Calculations on electron transport in BeS2Zn [Cm] with r²SCAN + spin-orbit coupling yield a thermopower at 600 K for a doping level of 1e+18 cm⁻³ of -574 μV K⁻¹, a thermopower at 600 K for a doping level of 1e+19 cm⁻³ of -377 μV K⁻¹, a thermopower at 600 K for a doping level of 1e+20 cm⁻³ of -194 μV K⁻¹ and a thermopower at 600 K for a doping level of 1e+21 cm⁻³ of -61 μV K⁻¹. Calculations on p-type transport in Ag3SSe3V [R3m] with HSE06 + spin-orbit coupling yield a thermopower at 600 K for a doping level of 1e+18 cm⁻³ of 626 μV K⁻¹, a thermopower at 600 K for a doping level of 1e+19 cm⁻³ of 431 μV K⁻¹, a thermopower at 600 K for a doping level of 1e+20 cm⁻³ of 257 μV K⁻¹ and a thermopower at 600 K for a doping level of 1e+21 cm⁻³ of 111 μV K⁻¹. Calculations on p-type transport in CaO12S3Ti [R3c] with HSE06 + spin-orbit coupling (remark: The holes are so heavy that they may hop rather than move in bands, which the calculation assumes) yield a thermopower at 600 K for a doping level of 1e+18 cm⁻³ of 798 μV K⁻¹, a thermopower at 600 K for a doping level of 1e+19 cm⁻³ of 600 μV K⁻¹, a thermopower at 600 K for a doping level of 1e+20 cm⁻³ of 401 μV K⁻¹ and a thermopower at 600 K for a doping level of 1e+21 cm⁻³ of 198 μV K⁻¹. Calculations on holes in C2H6BiN9OS [P-1] with r²SCAN + spin-orbit coupling yield a thermopower at 600 K for a doping level of 1e+18 cm⁻³ of 708 μV K⁻¹, a thermopower at 600 K for a doping level of 1e+19 cm⁻³ of 510 μV K⁻¹, a thermopower at 600 K for a doping level of 1e+20 cm⁻³ of 311 μV K⁻¹ and a thermopower at 600 K for a doping level of 1e+21 cm⁻³ of 111 μV K⁻¹. Calculations on p-type transport in S3SeSn3 [P2_1/m] with HSE06 + spin-orbit coupling yield a thermopower at 600 K for a doping level of 1e+18 cm⁻³ of 70 μV K⁻¹, a thermopower at 600 K for a doping level of 1e+19 cm⁻³ of 213 μV K⁻¹, a thermopower at 600 K for a doping level of 1e+20 cm⁻³ of 111 μV K⁻¹ and a thermopower at 600 K for a doping level of 1e+21 cm⁻³ of 18 μV K⁻¹. With HSE06 + spin-orbit coupling, we obtain for p-type transport in high quartz (O2Si) a thermopower at 600 K for a doping level of 1e+18 cm⁻³ of 848 μV K⁻¹, a thermopower at 600 K for a doping level of 1e+19 cm⁻³ of 650 μV K⁻¹, a thermopower at 600 K for a doping level of 1e+20 cm⁻³ of 452 μV K⁻¹ and a thermopower at 600 K for a doping level of 1e+21 cm⁻³ of 254 μV K⁻¹. With r²SCAN + spin-orbit coupling, we obtain for electron transport in Al2O9Sr3W [P-3m1] a thermopower at 600 K for a doping level of 1e+18 cm⁻³ of -733 μV K⁻¹, a thermopower at 600 K for a doping level of 1e+19 cm⁻³ of -536 μV K⁻¹, a thermopower at 600 K for a doping level of 1e+20 cm⁻³ of -345 μV K⁻¹ and a thermopower at 600 K for a doping level of 1e+21 cm⁻³ of -184 μV K⁻¹. With HSE06 + spin-orbit coupling, we obtain for electron transport in F6O2SbV [P-1] (remark: The electrons are so heavy that they may hop rather than move in bands, which the calculation assumes) a thermopower at 600 K for a doping level of 1e+18 cm⁻³ of -783 μV K⁻¹, a thermopower at 600 K for a doping level of 1e+19 cm⁻³ of -585 μV K⁻¹, a thermopower at 600 K for a doping level of 1e+20 cm⁻³ of -386 μV K⁻¹ and a thermopower at 600 K for a doping level of 1e+21 cm⁻³ of -180 μV K⁻¹. Calculations on electron transport in BaCa2MgO8Si2 [P-3m1] with HSE06 + spin-orbit coupling yield a thermopower at 600 K for a doping level of 1e+18 cm⁻³ of -476 μV K⁻¹, a thermopower at 600 K for a doping level of 1e+19 cm⁻³ of -281 μV K⁻¹ and a thermopower at 600 K for a doping level of 1e+20 cm⁻³ of -117 μV K⁻¹. Calculations on holes in chalcopyrite ZnSnP2 [I-42d] with HSE06 + spin-orbit coupling yield a thermopower at 600 K for a doping level of 1e+18 cm⁻³ of 610 μV K⁻¹, a thermopower at 600 K for a doping level of 1e+19 cm⁻³ of 413 μV K⁻¹, a thermopower at 600 K for a doping level of 1e+20 cm⁻³ of 227 μV K⁻¹ and a thermopower at 600 K for a doping level of 1e+21 cm⁻³ of 79 μV K⁻¹. Calculations on p-type transport in Ga2Ir [Cmcm] with r²SCAN + spin-orbit coupling (remark: The undoped crystal's own electrons and holes change the coefficient by 10 μV/K or more up to 10²¹ per cm³ at 300 K, up to 10²¹ at 600 K and up to 10²¹ at 900 K, and the second set's often at heavier doping and lower temperature too. Those values hang on the overlap, and on giving electrons and holes the same relaxation time. HSE06 gives these bands no gap) yield a thermopower at 600 K for a doping level of 1e+18 cm⁻³ of 2 μV K⁻¹, a thermopower at 600 K for a doping level of 1e+19 cm⁻³ of 2 μV K⁻¹, a thermopower at 600 K for a doping level of 1e+20 cm⁻³ of 2 μV K⁻¹ and a thermopower at 600 K for a doping level of 1e+21 cm⁻³ of 0 μV K⁻¹. With r²SCAN + spin-orbit coupling, we obtain for p-type transport in double perovskite AlH6LiNa2 a thermopower at 600 K for a doping level of 1e+18 cm⁻³ of 658 μV K⁻¹, a thermopower at 600 K for a doping level of 1e+19 cm⁻³ of 460 μV K⁻¹, a thermopower at 600 K for a doping level of 1e+20 cm⁻³ of 266 μV K⁻¹ and a thermopower at 600 K for a doping level of 1e+21 cm⁻³ of 104 μV K⁻¹. Calculations on electrons in CaAgScF6 [P42nm] with HSE06 + spin-orbit coupling yield a thermopower at 600 K for a doping level of 1e+18 cm⁻³ of -530 μV K⁻¹, a thermopower at 600 K for a doping level of 1e+19 cm⁻³ of -333 μV K⁻¹, a thermopower at 600 K for a doping level of 1e+20 cm⁻³ of -153 μV K⁻¹ and a thermopower at 600 K for a doping level of 1e+21 cm⁻³ of -38 μV K⁻¹. With r²SCAN + spin-orbit coupling, we obtain for p-type transport in Cd(C2H6OS)2(SCN)2 [P-1] a thermopower at 600 K for a doping level of 1e+18 cm⁻³ of 783 μV K⁻¹, a thermopower at 600 K for a doping level of 1e+19 cm⁻³ of 584 μV K⁻¹, a thermopower at 600 K for a doping level of 1e+20 cm⁻³ of 386 μV K⁻¹ and a thermopower at 600 K for a doping level of 1e+21 cm⁻³ of 189 μV K⁻¹. With r²SCAN + spin-orbit coupling, we obtain for holes in ScZn3P3 [P63/mmc] (remark: The undoped crystal's own electrons and holes change the coefficient by 10 μV/K or more up to 10¹⁹ per cm³ at 600 K and up to 10²⁰ at 900 K, and the second set's often at heavier doping and lower temperature too. Those values hang on the gap, and on giving electrons and holes the same relaxation time. r2SCAN usually makes a gap too narrow. HSE06 gives these bands a gap of 0.74 eV) a thermopower at 600 K for a doping level of 1e+18 cm⁻³ of 62 μV K⁻¹, a thermopower at 600 K for a doping level of 1e+19 cm⁻³ of 212 μV K⁻¹, a thermopower at 600 K for a doping level of 1e+20 cm⁻³ of 145 μV K⁻¹ and a thermopower at 600 K for a doping level of 1e+21 cm⁻³ of 65 μV K⁻¹. With HSE06 + spin-orbit coupling, we obtain for electrons in Ba2Ga2SiO7 [P21] a thermopower at 600 K for a doping level of 1e+18 cm⁻³ of -469 μV K⁻¹, a thermopower at 600 K for a doping level of 1e+19 cm⁻³ of -274 μV K⁻¹ and a thermopower at 600 K for a doping level of 1e+20 cm⁻³ of -107 μV K⁻¹.